Calculated properties

* Cl* on Al-terminated Al3Ti(110) with C preadsorbed at a coverage of 8.6 nm⁻², surface cell area 1.4 nm²: optB88-vdW//rev-vdW-DF2 (remark: the same calculation in rev-vdW-DF2 missed its lab check on clean surfaces; the surface itself rearranges; the layer rearranges into a lower form than its reference; may include a further rebuilding of the surface) adsorption energy (negative if bound) -4.55 eV, change in adsorption energy from the clean surface (positive if weaker) -0.85 eV
* InMe3 adsorbed on chlorinated α-Al2O3(0001), with 5.1 terminal Cl and 5.1 bridging OH per nm², coverage 0.73 per nm², intact: r2SCAN+rVV10 (remark: not checked against measurements; at best metastable, as a reacted form is lower in r2SCAN+rVV10) adsorption energy (negative if bound) -0.53 eV
* AsH3 adsorbed on bare β-Si3N4(0001), coverage 0.67 per nm², intact: rev-vdW-DF2//r2SCAN+rVV10 (remark: not checked against measurements; the surface is metastable, as it has a lower form; at best metastable, as a reacted form is lower in r2SCAN+rVV10) adsorption energy (negative if bound) -1.39 eV
* SiH2I2 adsorbed on the hydroxylated bixbyite In2O3 (111) surface (3.4 bridging OH nm⁻²), intact molecule, surface coverage 0.56 nm^-2: r2SCAN+rVV10 (remark: not checked against measurements; at best metastable, as a reacted form is lower in r2SCAN+rVV10) adsorption energy (negative if bound) -1.43 eV
* SiH3Cl precursor or reactant on an unpassivated monoclinic ZrO2(-111) surface, intact molecule, surface coverage 0.75 nm^-2: rev-vdW-DF2//r2SCAN+rVV10 (remark: not checked against measurements; at best metastable, as a reacted form is lower in r2SCAN+rVV10) adsorption energy (negative if bound) -0.80 eV
* W(CO)6* on rutile SnO2(110) fluorinated with 4.7 on-top and 4.7 bridging F per nm², intact molecule, surface coverage 0.78 nm^-2: HSE06-D3//r2SCAN+rVV10 (remark: not checked against measurements; the program warned about an electronic state; the gap nearly closes, so it's sensitive to the cell and method; depends on the slab's thickness) adsorption energy (negative if bound) -0.68 eV
* WF6 adsorbed on hydroxylated MgO(111), with 13.1 bridging OH per nm², intact molecule, surface coverage 1.09 nm^-2: rev-vdW-DF2//r2SCAN+rVV10 (remark: not checked against measurements; at best metastable, as a reacted form is lower in r2SCAN+rVV10; a bond of the surface opens) adsorption energy (negative if bound) -1.62 eV
* SiHMe3 adsorbed on Ge(100)-(2×1), with one OH and one H on each dimer, and every OH on the same side of the row, coverage 0.78 per nm², intact: r2SCAN+rVV10 (remark: not checked against measurements; at best metastable, as a reacted form is lower in r2SCAN+rVV10) adsorption energy (negative if bound) -0.41 eV
* B2H6 adsorbed on an α-cristobalite SiO2(101) slab carrying 4.9 F per nm², intact molecule, surface coverage 0.61 nm^-2: rev-vdW-DF2//r2SCAN+rVV10 (remark: not checked against measurements) adsorption energy (negative if bound) -0.22 eV
* surface-bound NiCl2 on aluminum-terminated Ni2Al3(10-11): rev-vdW-DF2 (remark: this method missed its lab check) adsorption energy (negative if bound) -5.51 eV, formation energy (against Ni(s), HCl(g) and H2(g)) -4.08 eV
* NH2 on GaN(10-10) with full OH coverage of the top Ga atoms and full H coverage of the top N atoms (one per atom), intact molecule, surface coverage 1.01 nm^-2: HSE06-D3//r2SCAN+rVV10 (remark: not checked against measurements) adsorption energy (negative if bound) -0.44 eV
* CH3CH(CH3)OH adsorbed on Ru(0001) precovered with 1.3 hfac per nm², 1.59 nm² cell, hfac: hexafluoroacetylacetonate: r2SCAN+rVV10//rev-vdW-DF2 (remark: the same calculation in rev-vdW-DF2 missed its lab check on clean surfaces) adsorption energy (negative if bound) -1.55 eV
* Rh(hfacac)(CO)2 adsorbed on Rh(100), hfac: hexafluoroacetylacetonate: RPBE//rev-vdW-DF2 (remark: the same calculation in rev-vdW-DF2 missed its lab check) adsorption energy (negative if bound) -1.37 eV, formation energy (against Rh(s), CH4(g), H2O(g), HF(g) and H2(g)) 14.17 eV
* adsorbed TaCl5 on Al-terminated Al3Ta(110) carrying 17.9 pre-adsorbed Ta per nm², surface cell area 1.4 nm²: rev-vdW-DF2 (remark: this method missed its lab check on clean surfaces; an adsorbed state may be short-lived; it may split as it lands) adsorption energy (negative if bound) -6.76 eV, change in adsorption energy from the clean surface (positive if weaker) -4.46 eV
* MeOH adsorbed on Si(111), with one F on each top Si atom, coverage 0.87 per nm², intact: HSE06-D3//r2SCAN+rVV10 (remark: not checked against measurements; an idealized termination) adsorption energy (negative if bound) -0.27 eV
* pyridine adsorbed on AlN(10-10), with one NH2 on each top Al and one H on each top N, intact molecule, surface coverage 1.08 nm^-2: rev-vdW-DF2//r2SCAN+rVV10 (remark: not checked against measurements) adsorption energy (negative if bound) -0.40 eV